Calculated properties

Within HSE06, Ba4AsSe2Br (space group P2/m) (same cell size and shape as Ba4AsSe2Cl) (remark: without LO-TO splitting) is found to have a highest zone-center phonon frequency of 144 cm-1. Ca3SbBrCl2 (space group P4/mmm) was studied in r2SCAN, where its lowest optical phonon at the zone centre (negative if imaginary) equals 38.64 cm⁻¹, its mean electronic relative permittivity equals 4.267 and its long-wavelength refractive index (mean over directions) equals 2.066. PbZn3STe3 (space group R3m) was studied in HLE17, where its hole mass (harmonic mean over directions) equals 0.414 m_e. TaNbCu3Al3 (space group P4mm) (+1.5% biaxial strain in the (001) plane) was studied in HSE06, where its calculated band gap equals 0.0 eV. Within LDA (VWN), LiZrRhSn (space group F-43m) is found to have a mean electron effective mass of 2.89 m_e. Within PBEsol, Li3AgGe2O6 (space group P21) is found to have a volume of 12 Å³/atom. Within HSEsol, SrVO2 (space group R-3m) (remark: not the ground state) is found to have a net magnetic moment of 0.8 μB/atom. SrCaMgPSb (space group Cmc21) was studied in r2SCAN, where its hole mass (harmonic mean over directions) equals 0.492 m_e. Hg4ZnS5 (space group R3m) was studied in HISS, where its calculated smallest direct gap equals 1.095 eV. InAl2GaP2Sb2 (space group Pm) was studied in HISS, where its volume equals 25 Å³/atom. AgZn2AlS4 (space group I-42m) was studied in PBEsol, where its elastic constant C33 equals 99.55 GPa, its elastic constant C44 equals 38.24 GPa, its Poisson's ratio (Hill average) equals 0.338, its longitudinal speed of sound in a polycrystal equals 5.288 km/s, its transverse speed of sound in a polycrystal equals 2.616 km/s and its elastic Debye temperature equals 322.4 K. Within r²SCAN+D3(BJ), In2SnGeTe6 (space group P31m) is found to have a mean electron effective mass of 0.15 m_e.